First-principles data

According to DFT (r2SCAN), Ti₂Co₃Cu₃ (space group Fmmm, #69) (remark: doubtful: the cell and its end members may not have kept one structure) has a mixing energy relative to TiCu₃ and TiCo₃ in the Pm-3m structure of -58.11 meV/atom.
According to DFT (PBEsol), AgIn₅Se₈ (space group P-42m, #111) has a compression modulus of 31 GPa.
At the DFT (PBEsol) level, Hf substituting for V in wolframite-type InVO4 (space group P2/c) (1 in 4) shows a calculated HOMO-LUMO gap of 0.000 eV.
At the hybrid DFT (HSE06) level, a neutral Ag-on-Sn antisite in Ag4SnSe5 (space group I4/m) (40-atom cell, from the pure elements) (remark: doubtful: it includes the strain energy of another functional's geometry) shows a formation energy E_f of 1.7 eV.
At the DFT (PBEsol) level, a (001)-oriented film of Ba₃Pd₃Cu (about 15 Å thick (on the ordered crystal's own axes)) shows a unit-cell parameter a of 4.357 Å, a length of lattice vector b of 11.48 Å, a mean nearest-neighbour (NN) spacing of 2.807 Å and a thickness between the outermost atoms of 12.78 Å.
At the DFT (PBEsol) level, a neutral Sn_{Zn} center in SnZnSe₂ (space group Pmmn, #59) (32-atom cell) shows a calculated HOMO-LUMO gap of 0.000 eV.
According to WC, Mg3Y3Au2Cu (space group P-62m) has a DOS near E_F (about ±0.2 eV) of 0.793 states/eV per atom.
According to DFT (r2SCAN), Zr₂N₂Se (space group P6₃/mmc, #194) has a ΔH_f of -1.9 eV/atom.
According to hybrid DFT (HSE06), a S_{As} center (site 4 of 5) in GaAl₆P₂As₅ (space group Imm2, #44) (1 in 10) has a calculated maximum bandgap in the neighbourhood of the Fermi energy of 1.637 eV and a calculated HOMO-LUMO gap of 0.000 eV.
According to hybrid DFT (HSE06), the (001) surface of UTcC2 (space group Pnma) (5.5 Å film) (remark: doubtful: it includes the strain energy of another functional's geometry) has a surface energy σ of 2.9 J/m2.
According to DFT (LDA), S substituting for N (site 2 of 2) in orthorhombic BeSiN2 (space group Pna21) (1 in 32) has a cell spin magnetic moment of 0.999 μ_B and a maximum local spin moment of 0.136 μ_B.
At the DFT (r2SCAN) level, the (100) surface of CdSnZn2Te4 (space group C2/m) (20.5 Å film) shows a DOS near E_F (about ±0.2 eV) of 0.127 states/eV per atom.